short-circuited W(110)/Pca2_1-Hf$_{0.5}$Zr$_{0.5}$O$_{2}$(001)/W(110) heterostructure, 8 cation planes thick, ordered alloy, bcc W strained to fit the film, abrupt single-domain model, polarization counted from cubic fluorite, polarized from bottom to top, with one added O atom between cation planes 1 and 2 from the bottom, one per 79 Å², neutral cell, planes counted from the interface that the polarization points away from | r2SCAN+rVV10 (remark: not checked against measurements) | layer-projected DOS at the Fermi energy, cation layer 7: 0.0090 per eV per cation | layer-projected DOS at the Fermi energy, cation layer 8: 0.21 per eV per cation
IrAl/ZrO$_{2}$/IrAl capacitor (polar Pca2_1 (001) film, (110) electrodes, short-circuited), 8 cation planes thick, CsCl-type IrAl strained to fit the film, abrupt single-domain model, polarization counted from cubic fluorite, polarized from bottom to top, with one O moved from the film's outermost layer into the electrode at the bottom interface, one per 80 Å², neutral cell, planes counted from the interface that the polarization points away from | r2SCAN+rVV10 (remark: not checked against measurements; an electrode reconstructed) | layer-projected DOS at the Fermi energy, cation layer 7: 0.0027 per eV per cation | layer-projected DOS at the Fermi energy, cation layer 8: 0.051 per eV per cation
CoAl/Zn$_{0.67}$Mg$_{0.33}$O/CoAl stack in short circuit ((0001)-oriented wurtzite film, Al-terminated (001) electrodes), 8 cation planes thick, ordered alloy with zigzag chains of the rarer cation, CsCl-type CoAl strained to fit the film, single domain, planes counted from the interface that the polarization points away from | r2SCAN+rVV10 (remark: not checked against measurements; an interface reacted) | layer-projected DOS at the Fermi energy, cation layer 7: 0.011 per eV per cation | layer-projected DOS at the Fermi energy, cation layer 8: 0.040 per eV per cation